{"compound": "rhombohedral In2NAs", "space_group": "R3m", "method": "DFT-PBE", "volume [Å³/atom]": 22.3}